Relaxed structures from a DFT study of Li on Be's site next to a vacancy of Be in BeO (P63mc)

They can include metastable forms and reference structures, such as a clean host or a free molecule. Learned potentials proposed many of the starting structures, and made any amorphous part.

A periodic cell (Be148LiO150, net moment 3 μB), relaxed in HSE06:
299
Lattice="13.4213 0 0 -6.7107 11.6232 0 0 0 13.0724" pbc="T T T"
Be 5.366 1.548 -0.001
Be 8.054 1.548 -0.001
Be -0.001 1.55 0
Be -1.342 3.874 0
Be 1.341 3.874 0
Be 4.023 3.872 0.001
Be 9.397 3.872 0.001
Be -2.685 6.2 -0.001
Be -0.001 6.2 0.001
Be 2.683 6.2 -0.001
Be 5.367 6.203 0.004
Be 8.053 6.203 0.004
Be -4.025 8.526 0
Be -1.342 8.525 0
Be 1.341 8.525 0
Be 4.024 8.526 0
Be 6.71 8.527 -0.001
Be -5.369 10.85 0
Be 5.368 10.85 0
O -0.001 1.55 1.647
O 2.682 1.549 1.646
O 5.366 1.544 1.648
O 8.053 1.544 1.648
O 10.738 1.549 1.646
O -1.342 3.875 1.647
O 1.34 3.875 1.647
O 4.021 3.876 1.649
O 6.71 3.874 1.649
O 9.399 3.876 1.649
O -2.684 6.2 1.647
O -0.001 6.2 1.648
O 2.683 6.2 1.647
O -4.027 8.524 1.647
O -1.343 8.523 1.647
O 1.342 8.523 1.647
O 4.025 8.524 1.647
O 6.71 8.526 1.646
O -5.37 10.849 1.647
O -2.686 10.846 1.646
O -0.001 10.845 1.645
O 2.684 10.846 1.646
O 5.368 10.849 1.647
O 5.366 6.201 1.654
O 8.054 6.201 1.654
Be 1.341 0.776 2.178
Be 4.023 0.772 2.175
Be 6.71 0.771 2.173
Be 9.397 0.772 2.175
Be 12.079 0.776 2.178
Be -0.001 3.1 2.177
Be 2.68 3.098 2.176
Be 5.363 3.095 2.162
Be 8.057 3.095 2.162
Be 10.74 3.098 2.176
Be -1.342 5.424 2.178
Be 1.341 5.424 2.178
Be 4.022 5.424 2.174
Be 6.71 5.422 2.163
Be 9.398 5.424 2.174
Be -2.684 7.749 2.177
Be -0.001 7.749 2.178
Be 2.683 7.749 2.177
Be 5.368 7.753 2.174
Be 8.052 7.753 2.174
Be -4.027 10.074 2.177
Be -1.343 10.073 2.177
Be 1.341 10.073 2.177
Be 4.026 10.074 2.177
Be 6.71 10.076 2.177
O 1.34 0.775 3.825
O 4.021 0.771 3.821
O 6.71 0.77 3.818
O 9.399 0.771 3.821
O 12.08 0.775 3.825
O -0.001 3.1 3.824
O 2.681 3.098 3.823
O 5.364 3.096 3.813
O 8.056 3.096 3.813
O 10.739 3.098 3.823
O -1.344 5.425 3.826
O 1.343 5.425 3.826
O 4.028 5.424 3.821
O 6.71 5.416 3.835
O 9.392 5.424 3.821
O -2.687 7.748 3.826
O -0.001 7.749 3.825
O 2.686 7.748 3.826
O 5.372 7.75 3.821
O 8.048 7.75 3.821
O -4.029 10.072 3.824
O -1.344 10.071 3.824
O 1.342 10.071 3.824
O 4.028 10.072 3.824
O 6.71 10.075 3.826
Be 5.365 1.54 4.344
Be 8.055 1.54 4.344
Be 4.019 3.873 4.349
Be 6.71 3.866 4.292
Be 9.401 3.873 4.349
Be 5.376 6.197 4.331
Be 8.044 6.197 4.331
Be 2.682 1.548 4.356
Be 10.738 1.548 4.356
Be -0.001 1.551 4.357
Be -1.341 3.874 4.355
Be 1.339 3.874 4.355
Be -2.686 6.199 4.356
Be -0.001 6.2 4.356
Be 2.685 6.199 4.356
Be -4.028 8.524 4.354
Be -1.343 8.523 4.357
Be 1.342 8.523 4.357
Be 4.026 8.524 4.354
Be 6.71 8.529 4.355
Be -2.686 10.845 4.354
Be -0.001 10.845 4.356
Be 2.684 10.845 4.354
Be -5.369 10.85 4.356
Be 5.368 10.85 4.356
O 2.681 1.549 6.004
O 5.364 1.533 5.983
O 8.056 1.533 5.983
O 10.739 1.549 6.004
O -0.001 1.551 6.003
O 6.71 3.681 5.961
O -1.337 3.877 6.001
O 1.336 3.877 6.001
O 4.008 3.876 5.99
O 9.412 3.876 5.99
O -2.689 6.199 6.005
O -0.001 6.201 6.003
O 2.688 6.199 6.005
O 5.281 6.263 5.971
O 8.139 6.263 5.971
O -4.028 8.526 6.002
O -1.344 8.521 6.003
O 1.343 8.521 6.003
O 4.026 8.526 6.002
O 6.71 8.536 6.007
O -2.686 10.842 5.999
O -0.001 10.843 6.002
O 2.685 10.842 5.999
O -5.369 10.851 6.004
O 5.368 10.851 6.004
Be 1.339 0.777 6.539
Be 4.014 0.761 6.543
Be 6.71 0.768 6.54
Be 9.406 0.762 6.543
Be 12.081 0.777 6.539
Be -0.001 3.1 6.539
Be 2.665 3.097 6.542
Be 10.755 3.096 6.542
Be -1.338 5.421 6.54
Be 1.337 5.421 6.54
Be -2.685 7.75 6.54
Be -0.001 7.749 6.537
Be 2.683 7.75 6.54
Be -4.028 10.079 6.539
Be -1.342 10.071 6.538
Be 1.341 10.071 6.538
Be 4.026 10.079 6.539
Be 6.71 10.088 6.54
Be 5.271 3.054 6.582
Be 8.149 3.054 6.582
Be 4.013 5.394 6.563
Be 9.406 5.394 6.563
Be 5.38 7.786 6.558
Be 8.04 7.786 6.558
O 5.213 3.015 8.136
O 8.207 3.015 8.136
O 4.004 0.743 8.18
O 9.416 0.743 8.18
O 1.336 0.773 8.183
O 6.71 0.775 8.177
O 12.084 0.773 8.183
O -0.001 3.1 8.183
O 2.644 3.099 8.183
O 10.776 3.099 8.183
O -1.338 5.427 8.183
O 1.337 5.427 8.183
O 4.018 5.426 8.186
O 9.402 5.426 8.186
O -0.001 7.75 8.183
O -2.682 7.751 8.184
O 2.681 7.751 8.184
O 5.353 7.784 8.186
O 8.067 7.784 8.186
O -4.028 10.075 8.183
O -1.342 10.071 8.182
O 1.341 10.071 8.182
O 4.026 10.075 8.183
O 6.71 10.08 8.185
O 6.71 5.581 8.293
Be 2.678 1.548 8.714
Be 5.343 1.547 8.71
Be 8.077 1.547 8.71
Be 10.742 1.548 8.714
Be -0.001 1.551 8.717
Be 4.01 3.849 8.72
Li 6.71 3.81 8.671
Be 9.41 3.849 8.72
Be -1.333 3.874 8.72
Be 1.331 3.874 8.72
Be -2.676 6.199 8.719
Be -0.001 6.202 8.718
Be 2.674 6.199 8.719
Be 5.312 6.254 8.724
Be 8.108 6.254 8.724
Be -4.015 8.54 8.721
Be -1.34 8.526 8.717
Be 1.338 8.526 8.717
Be 4.013 8.54 8.721
Be 6.71 8.538 8.726
Be -2.687 10.843 8.719
Be 2.685 10.843 8.719
Be -5.369 10.852 8.718
Be -0.001 10.855 8.714
Be 5.367 10.852 8.718
O 5.365 1.549 10.364
O 8.054 1.549 10.364
O -0.001 1.551 10.363
O 2.682 1.55 10.362
O 10.738 1.55 10.362
O -1.339 3.877 10.366
O 1.338 3.877 10.366
O 4.019 3.875 10.368
O 9.401 3.875 10.368
O -2.682 6.201 10.363
O -0.001 6.201 10.363
O 2.681 6.201 10.363
O 5.362 6.208 10.364
O 8.058 6.208 10.364
O -4.024 8.528 10.365
O -1.342 8.524 10.363
O 1.34 8.524 10.363
O 4.023 8.528 10.365
O 6.71 8.528 10.366
O -5.369 10.85 10.363
O -2.685 10.846 10.365
O -0.001 10.849 10.361
O 2.684 10.846 10.365
O 5.367 10.85 10.363
O 6.71 3.885 10.495
Be 1.342 0.778 10.894
Be 4.029 0.779 10.893
Be 6.71 0.783 10.888
Be 9.391 0.779 10.893
Be 12.078 0.778 10.894
Be -0.001 3.101 10.897
Be 2.684 3.1 10.895
Be 5.382 3.11 10.901
Be 8.038 3.11 10.901
Be 10.736 3.1 10.895
Be -1.341 5.424 10.896
Be 1.34 5.424 10.896
Be 4.023 5.417 10.895
Be 6.71 5.408 10.913
Be 9.397 5.417 10.895
Be -2.683 7.75 10.896
Be -0.001 7.75 10.895
Be 2.681 7.75 10.896
Be 5.366 7.755 10.9
Be 8.054 7.755 10.9
Be -4.025 10.077 10.897
Be -1.341 10.076 10.894
Be 1.34 10.076 10.894
Be 4.024 10.077 10.897
Be 6.71 10.079 10.897
O 1.34 0.775 12.541
O 4.023 0.773 12.542
O 6.71 0.775 12.541
O 9.397 0.773 12.542
O 12.079 0.775 12.541
O -0.001 3.1 12.543
O 2.679 3.099 12.543
O 10.741 3.099 12.543
O -1.342 5.426 12.542
O 1.341 5.426 12.542
O 4.026 5.426 12.543
O 9.394 5.426 12.543
O -2.684 7.75 12.542
O -0.001 7.749 12.542
O 2.683 7.75 12.542
O 5.366 7.754 12.544
O 8.054 7.754 12.544
O -4.028 10.074 12.543
O -1.343 10.073 12.541
O 1.341 10.073 12.541
O 4.026 10.074 12.543
O 6.71 10.076 12.542
O 5.355 3.093 12.564
O 8.065 3.093 12.564
O 6.71 5.443 12.566
Be 2.683 1.55 13.071
Be 10.737 1.55 13.071
Be 6.71 3.873 13.057
Be -2.685 10.849 13.071
Be 2.683 10.849 13.071
Be -0.001 10.85 13.069

A periodic cell (Be148LiO150, charge -1, net moment 2 μB), relaxed in HSE06:
299
Lattice="13.4213 0 0 -6.7107 11.6232 0 0 0 13.0724" pbc="T T T"
Be 5.366 1.548 0.003
Be 8.055 1.549 0.011
Be -0.002 1.55 0
Be 10.736 1.55 0.004
Be -1.343 3.875 0.002
Be 4.025 3.873 0
Be 9.397 3.873 0.011
Be -2.685 6.198 0.001
Be 0 6.199 0.001
Be 5.37 6.201 0
Be 8.053 6.202 0.003
Be -4.027 8.524 0
Be -1.342 8.524 0.001
Be 1.342 8.524 0.001
Be -5.37 10.849 -0.001
Be -2.685 10.848 0
Be 0 10.85 0.001
Be 2.684 10.849 0.002
Be 5.367 10.85 0
O 2.681 1.549 1.644
O 5.365 1.545 1.647
O -0.002 1.55 1.646
O 10.736 1.55 1.646
O -1.342 3.876 1.647
O 1.34 3.875 1.645
O 4.02 3.876 1.647
O -2.682 6.201 1.645
O 0 6.2 1.646
O 2.682 6.2 1.644
O 5.364 6.203 1.647
O 8.055 6.204 1.647
O -4.026 8.526 1.645
O -1.342 8.523 1.645
O 1.342 8.524 1.646
O 4.024 8.525 1.645
O 6.709 8.527 1.644
O -5.37 10.849 1.645
O -2.686 10.847 1.645
O -0.001 10.846 1.645
O 2.683 10.848 1.647
O 5.367 10.85 1.646
O 8.052 1.548 1.654
O 6.711 3.874 1.651
O 9.397 3.876 1.654
Be 1.339 0.776 2.179
Be 4.025 0.774 2.178
Be 6.712 0.774 2.188
Be 9.392 0.777 2.191
Be 12.075 0.778 2.183
Be -0.004 3.101 2.18
Be 2.681 3.099 2.176
Be 5.366 3.096 2.167
Be 8.057 3.097 2.195
Be 10.734 3.101 2.191
Be -1.344 5.424 2.183
Be 1.341 5.425 2.178
Be 4.024 5.426 2.175
Be 6.712 5.428 2.167
Be 9.396 5.424 2.188
Be -2.684 7.748 2.18
Be -0.001 7.749 2.18
Be 2.683 7.75 2.178
Be 5.367 7.752 2.176
Be 8.053 7.751 2.178
Be -4.027 10.074 2.178
Be -1.342 10.074 2.18
Be 1.341 10.076 2.183
Be 4.024 10.076 2.18
Be 6.708 10.075 2.179
O 1.339 0.775 3.824
O 4.018 0.772 3.82
O 6.7 0.769 3.817
O 9.399 0.774 3.822
O 12.079 0.775 3.825
O 0 3.099 3.822
O 2.679 3.097 3.82
O 5.362 3.097 3.812
O 8.046 3.103 3.843
O 10.74 3.097 3.822
O -1.342 5.426 3.825
O 1.342 5.425 3.823
O 4.024 5.426 3.818
O 6.71 5.431 3.812
O 9.395 5.437 3.817
O 0 7.749 3.824
O 2.684 7.749 3.823
O -2.685 7.753 3.821
O 5.368 7.754 3.82
O 8.051 7.758 3.82
O -4.03 10.076 3.821
O -1.346 10.071 3.821
O 1.34 10.073 3.825
O 4.027 10.073 3.822
O 6.709 10.076 3.824
Be 4.021 3.873 4.344
Be 6.718 3.87 4.293
Be 5.367 6.205 4.344
Be 2.682 1.548 4.357
Be 5.37 1.539 4.353
Be -0.005 1.551 4.359
Be 8.048 1.55 4.423
Be 10.727 1.555 4.366
Be -1.35 3.873 4.366
Be 1.338 3.874 4.356
Be 9.392 3.878 4.423
Be -2.688 6.199 4.366
Be -0.003 6.199 4.359
Be 2.683 6.2 4.357
Be 8.063 6.203 4.353
Be -4.025 8.526 4.356
Be -1.344 8.525 4.358
Be 1.341 8.526 4.359
Be 4.025 8.528 4.356
Be 6.711 8.527 4.357
Be -5.371 10.85 4.357
Be -2.686 10.846 4.356
Be -0.002 10.852 4.366
Be 2.682 10.856 4.366
Be 5.365 10.852 4.359
O 8.033 1.428 5.986
O -0.001 1.55 6.003
O 2.679 1.547 6.003
O 5.354 1.526 5.987
O 10.735 1.551 6.004
O -1.318 3.878 6.002
O 1.343 3.876 5.999
O 4.012 3.877 5.983
O 6.526 3.981 5.959
O 9.491 3.953 5.986
O -2.666 6.229 6.005
O 0.006 6.201 6.003
O 2.684 6.199 6.002
O 5.359 6.21 5.983
O 8.066 6.224 5.987
O -4.022 8.533 5.999
O -1.34 8.523 6.002
O 1.343 8.518 6.003
O 4.026 8.522 5.999
O 6.711 8.529 6.003
O -5.371 10.85 6.002
O -2.691 10.84 5.999
O -0.017 10.818 6.005
O 2.693 10.825 6.002
O 5.368 10.849 6.003
Be 1.336 0.775 6.537
Be 4.021 0.758 6.538
Be 6.733 0.776 6.529
Be 9.36 0.796 6.523
Be 12.065 0.783 6.534
Be -0.004 3.102 6.535
Be 2.668 3.095 6.54
Be 10.702 3.119 6.523
Be -1.345 5.424 6.531
Be 1.341 5.425 6.535
Be 4.026 5.424 6.538
Be 9.405 5.405 6.529
Be 0 7.749 6.534
Be 2.684 7.749 6.535
Be -2.679 7.753 6.536
Be 5.365 7.765 6.54
Be 8.065 7.762 6.538
Be -4.028 10.074 6.536
Be -1.344 10.067 6.536
Be 1.341 10.076 6.531
Be 4.023 10.076 6.535
Be 6.708 10.079 6.537
Be 5.285 3.023 6.578
Be 6.735 5.535 6.578
O 5.218 3.004 8.135
O 6.718 5.603 8.135
O 4.003 0.739 8.183
O 9.412 0.743 8.186
O 1.335 0.772 8.183
O 6.702 0.758 8.19
O 12.081 0.774 8.183
O 0.002 3.099 8.184
O 2.647 3.096 8.181
O 10.773 3.101 8.186
O -1.337 5.429 8.184
O 1.342 5.426 8.182
O 4.029 5.423 8.177
O 9.405 5.44 8.19
O 0.001 7.748 8.183
O 2.683 7.748 8.182
O -2.679 7.757 8.186
O 5.353 7.783 8.181
O 8.072 7.787 8.183
O -4.029 10.075 8.184
O -1.347 10.065 8.186
O 1.341 10.067 8.184
O 4.028 10.072 8.184
O 6.71 10.081 8.183
O 8.185 3.023 8.33
Be 2.679 1.545 8.71
Be 5.346 1.54 8.711
Be 8.068 1.468 8.709
Be 10.737 1.55 8.707
Be -0.003 1.55 8.713
Be -1.33 3.875 8.711
Be 1.334 3.874 8.716
Be 4.014 3.851 8.707
Li 6.652 3.908 8.669
Be 9.473 3.903 8.708
Be -2.682 6.208 8.712
Be 0.001 6.2 8.713
Be 2.691 6.195 8.712
Be 5.383 6.222 8.707
Be 8.05 6.223 8.711
Be -4.021 8.533 8.717
Be -1.341 8.523 8.716
Be 1.342 8.522 8.713
Be 4.023 8.531 8.716
Be 6.713 8.531 8.71
Be -5.37 10.849 8.714
Be -2.69 10.839 8.717
Be -0.006 10.842 8.712
Be 2.69 10.837 8.711
Be 5.367 10.851 8.713
O 2.682 1.548 10.361
O 5.364 1.543 10.368
O 8.054 1.539 10.367
O 10.738 1.549 10.363
O -0.001 1.55 10.363
O -1.337 3.876 10.365
O 1.341 3.876 10.365
O 4.024 3.872 10.363
O 9.405 3.878 10.367
O -2.68 6.203 10.365
O 0.002 6.2 10.363
O 2.686 6.198 10.361
O 5.369 6.202 10.363
O 8.057 6.206 10.368
O -4.023 8.527 10.367
O -1.34 8.522 10.365
O 1.343 8.521 10.363
O 4.025 8.524 10.365
O 6.711 8.526 10.361
O -5.369 10.849 10.363
O -2.685 10.844 10.367
O -0.001 10.843 10.365
O 2.685 10.843 10.365
O 5.368 10.849 10.363
O 6.718 3.87 10.496
Be 1.342 0.776 10.892
Be 4.028 0.776 10.893
Be 6.705 0.776 10.892
Be 9.397 0.773 10.895
Be 12.078 0.776 10.892
Be 0.001 3.101 10.894
Be 2.689 3.101 10.891
Be 5.386 3.105 10.901
Be 8.04 3.107 10.911
Be 10.74 3.099 10.895
Be -1.341 5.425 10.893
Be 1.345 5.424 10.892
Be 4.035 5.42 10.886
Be 6.715 5.406 10.901
Be 9.391 5.429 10.892
Be -2.683 7.749 10.895
Be 0.001 7.748 10.894
Be 2.686 7.747 10.892
Be 5.37 7.744 10.891
Be 8.053 7.747 10.893
Be -4.026 10.073 10.896
Be -1.342 10.073 10.895
Be 1.342 10.072 10.893
Be 4.026 10.072 10.894
Be 6.71 10.073 10.892
O 1.34 0.775 12.54
O 4.022 0.772 12.542
O 6.711 0.774 12.544
O 9.397 0.772 12.543
O 12.079 0.775 12.541
O 0 3.099 12.542
O 2.68 3.099 12.541
O 10.741 3.099 12.543
O -1.341 5.425 12.541
O 1.342 5.425 12.54
O 4.027 5.424 12.54
O 9.396 5.424 12.543
O -2.684 7.75 12.542
O 0.001 7.749 12.541
O 2.684 7.749 12.54
O 5.367 7.753 12.541
O 8.054 7.754 12.542
O -4.028 10.074 12.542
O -1.343 10.073 12.542
O 1.342 10.072 12.541
O 4.027 10.074 12.542
O 6.71 10.075 12.54
O 5.357 3.092 12.565
O 8.069 3.09 12.566
O 6.712 5.438 12.565
Be 2.683 1.55 13.071
Be 1.341 3.874 13.071
Be 6.713 3.873 13.063
Be 2.686 6.198 13.069
Be 4.026 8.524 13.071
Be 6.71 8.525 13.071

A periodic cell (Be148LiO150, charge -2, net moment 1 μB), relaxed in HSE06:
299
Lattice="13.4213 0 0 -6.7107 11.6232 0 0 0 13.0724" pbc="T T T"
Be 0 1.55 0
Be 5.368 1.553 0.005
Be 8.054 1.553 0.014
Be 10.736 1.551 0.004
Be -1.344 3.874 0.003
Be 1.344 3.874 -0.001
Be 4.03 3.872 0.002
Be 9.393 3.872 0.014
Be -2.688 6.197 0.002
Be 0 6.198 0.001
Be 5.372 6.197 0.002
Be 8.05 6.198 0.005
Be -4.028 8.523 0
Be -1.343 8.524 0.001
Be 1.343 8.524 0.001
Be 4.028 8.523 -0.001
Be -5.369 10.849 0
Be 2.684 10.85 0.003
Be 5.368 10.849 0
Be -2.684 10.85 0
Be 0 10.853 0.002
O 0 1.55 1.644
O 2.682 1.549 1.643
O 5.366 1.546 1.646
O 10.738 1.549 1.644
O -1.341 3.876 1.645
O 1.34 3.876 1.643
O 4.021 3.877 1.646
O -2.682 6.201 1.644
O -0.001 6.2 1.646
O 2.681 6.201 1.643
O 5.364 6.202 1.646
O 8.055 6.203 1.646
O -4.026 8.525 1.644
O -1.342 8.523 1.644
O 1.341 8.524 1.646
O 4.024 8.525 1.643
O 6.71 8.526 1.643
O -5.369 10.849 1.644
O -2.685 10.847 1.644
O 0 10.846 1.644
O 2.683 10.847 1.645
O 5.369 10.849 1.644
O 8.053 1.549 1.654
O 6.711 3.874 1.65
O 9.396 3.875 1.654
Be 1.342 0.776 2.18
Be 4.029 0.777 2.182
Be 6.712 0.779 2.194
Be 9.391 0.78 2.194
Be 12.075 0.777 2.183
Be -0.003 3.101 2.181
Be 2.685 3.101 2.181
Be 5.373 3.102 2.192
Be 8.048 3.102 2.223
Be 10.731 3.101 2.194
Be -1.346 5.423 2.184
Be 1.342 5.424 2.18
Be 4.028 5.423 2.183
Be 6.711 5.419 2.192
Be 9.392 5.421 2.194
Be -2.686 7.747 2.182
Be -0.001 7.749 2.181
Be 2.684 7.749 2.18
Be 5.368 7.747 2.181
Be 8.052 7.746 2.182
Be -4.026 10.073 2.18
Be -1.341 10.076 2.182
Be 1.341 10.077 2.184
Be 4.024 10.075 2.181
Be 6.709 10.073 2.18
O 1.34 0.773 3.822
O 4.016 0.77 3.819
O 6.7 0.768 3.815
O 9.406 0.77 3.818
O 12.084 0.772 3.823
O 0.001 3.097 3.819
O 2.674 3.096 3.816
O 5.354 3.093 3.816
O 10.747 3.092 3.818
O -1.342 5.425 3.824
O 1.339 5.425 3.821
O 4.02 5.428 3.817
O 6.709 5.44 3.816
O 9.395 5.436 3.816
O -0.001 7.75 3.823
O -2.684 7.753 3.82
O 2.682 7.751 3.821
O 5.366 7.759 3.816
O 8.052 7.76 3.819
O -4.029 10.075 3.821
O -1.346 10.071 3.82
O 1.341 10.073 3.824
O 4.029 10.074 3.819
O 6.711 10.076 3.822
O 8.048 3.102 3.852
Be -0.003 1.55 4.358
Be 2.685 1.551 4.359
Be 5.374 1.554 4.363
Be 8.05 1.563 4.435
Be 10.729 1.555 4.366
Be -1.351 3.87 4.367
Be 1.34 3.872 4.358
Be 4.029 3.872 4.366
Be 9.382 3.87 4.435
Be -2.695 6.195 4.369
Be -0.004 6.198 4.36
Be 2.686 6.198 4.36
Be 5.372 6.198 4.366
Be 8.052 6.192 4.363
Be -4.029 8.523 4.358
Be -1.346 8.526 4.359
Be 1.341 8.528 4.36
Be 4.027 8.526 4.358
Be 6.71 8.522 4.359
Be -5.369 10.849 4.357
Be -2.685 10.851 4.358
Be -0.002 10.859 4.369
Be 2.684 10.858 4.367
Be 5.367 10.85 4.358
Be 6.708 3.876 4.454
O 8.055 1.393 5.983
O 0.003 1.547 6.003
O 2.677 1.546 6.002
O 5.358 1.53 5.985
O 10.746 1.545 6.003
O -1.304 3.876 6.002
O 1.333 3.876 5.999
O 3.966 3.883 5.986
O 6.552 3.966 5.997
O 9.532 3.951 5.983
O -2.664 6.232 6.004
O 0.002 6.204 6.002
O 2.671 6.207 6
O 5.331 6.247 5.986
O 8.065 6.218 5.985
O -4.024 8.532 5.999
O -1.343 8.524 6.002
O 1.339 8.519 6.002
O 4.021 8.53 5.999
O 6.711 8.532 6.002
O -5.369 10.849 6.002
O -2.69 10.842 5.999
O -0.018 10.814 6.004
O 2.701 10.815 6.002
O 5.372 10.847 6.003
Be 1.343 0.775 6.534
Be 4.036 0.778 6.533
Be 6.736 0.797 6.52
Be 9.367 0.785 6.518
Be 12.071 0.78 6.532
Be 0.002 3.102 6.533
Be 2.676 3.104 6.536
Be 5.37 3.111 6.538
Be 10.714 3.119 6.519
Be -1.349 5.423 6.527
Be 1.341 5.424 6.532
Be 4.032 5.421 6.524
Be 6.701 5.417 6.538
Be 9.388 5.392 6.52
Be -0.002 7.75 6.532
Be 2.684 7.75 6.532
Be 8.055 7.739 6.533
Be -2.684 7.751 6.533
Be 5.361 7.754 6.536
Be -4.026 10.073 6.534
Be -1.344 10.072 6.533
Be 1.34 10.08 6.527
Be 4.025 10.071 6.533
Be 6.711 10.073 6.534
O 5.208 3.008 8.13
O 6.71 5.609 8.13
O 4.002 0.739 8.182
O 9.42 0.736 8.188
O 1.336 0.77 8.183
O 6.705 0.76 8.189
O 12.085 0.771 8.185
O 0.004 3.097 8.186
O 2.64 3.095 8.184
O 10.783 3.097 8.188
O -1.337 5.428 8.185
O 1.339 5.426 8.183
O 4.023 5.426 8.176
O 9.405 5.437 8.189
O -0.001 7.749 8.183
O -2.68 7.757 8.186
O 2.681 7.751 8.183
O 5.35 7.79 8.184
O 8.071 7.787 8.182
O -4.028 10.074 8.184
O -1.347 10.066 8.186
O 1.341 10.068 8.185
O 4.03 10.071 8.187
O 6.712 10.081 8.183
O 8.202 3.013 8.346
Li 6.666 3.9 8.601
Be 0 1.549 8.711
Be 2.683 1.548 8.705
Be 8.071 1.464 8.701
Be 10.739 1.548 8.705
Be 5.346 1.556 8.693
Be -1.327 3.874 8.709
Be 1.336 3.873 8.714
Be 4.019 3.851 8.692
Be 9.478 3.902 8.701
Be -2.688 6.205 8.707
Be 0 6.2 8.71
Be 2.694 6.194 8.706
Be 5.385 6.217 8.692
Be 8.036 6.215 8.693
Be -4.024 8.531 8.713
Be -1.343 8.524 8.713
Be 1.342 8.523 8.71
Be 4.024 8.529 8.714
Be 6.711 8.526 8.705
Be -5.368 10.848 8.711
Be -2.689 10.843 8.713
Be -0.007 10.848 8.707
Be 2.692 10.836 8.709
Be 5.369 10.849 8.711
O 0.001 1.55 10.363
O 2.682 1.548 10.362
O 5.365 1.543 10.365
O 8.057 1.536 10.367
O 10.74 1.548 10.365
O -1.336 3.876 10.366
O 1.34 3.877 10.367
O 4.022 3.874 10.363
O 9.409 3.878 10.367
O -2.68 6.203 10.364
O 0.001 6.201 10.363
O 2.683 6.2 10.361
O 5.367 6.203 10.363
O 8.057 6.205 10.365
O -4.023 8.527 10.366
O -1.34 8.522 10.365
O 1.341 8.522 10.363
O 4.023 8.525 10.367
O 6.711 8.526 10.362
O -5.368 10.848 10.363
O -2.685 10.844 10.366
O -0.001 10.842 10.364
O 2.686 10.842 10.366
O 5.369 10.848 10.363
O 6.719 3.869 10.479
Be 1.345 0.776 10.891
Be 4.031 0.779 10.889
Be 6.704 0.779 10.888
Be 9.396 0.773 10.894
Be 12.079 0.775 10.892
Be 0.002 3.101 10.894
Be 2.692 3.102 10.888
Be 5.389 3.108 10.887
Be 8.037 3.109 10.903
Be 10.739 3.099 10.894
Be -1.343 5.425 10.892
Be 1.345 5.425 10.891
Be 4.036 5.419 10.882
Be 6.713 5.402 10.887
Be 9.388 5.428 10.888
Be -2.684 7.748 10.892
Be 0.001 7.748 10.892
Be 2.685 7.746 10.891
Be 5.37 7.74 10.888
Be 8.052 7.742 10.889
Be -4.025 10.073 10.894
Be -1.342 10.074 10.892
Be 1.341 10.073 10.892
Be 4.026 10.071 10.894
Be 6.711 10.071 10.891
O 1.341 0.774 12.54
O 4.023 0.772 12.541
O 6.711 0.774 12.543
O 9.398 0.772 12.543
O 12.081 0.774 12.54
O 0 3.099 12.542
O 2.681 3.098 12.54
O 10.741 3.099 12.543
O -1.341 5.425 12.541
O 1.342 5.425 12.54
O 4.026 5.424 12.54
O 9.396 5.424 12.543
O -2.684 7.749 12.541
O 0 7.749 12.541
O 2.683 7.749 12.54
O 5.368 7.752 12.54
O 8.054 7.753 12.541
O -4.027 10.074 12.542
O -1.342 10.073 12.541
O 1.342 10.072 12.541
O 4.027 10.074 12.542
O 6.711 10.075 12.54
O 5.358 3.093 12.559
O 8.068 3.091 12.562
O 6.711 5.436 12.559
Be 2.686 1.551 13.071
Be 6.712 3.873 13.07
Be 2.688 6.197 13.071
Be 6.711 8.522 13.071
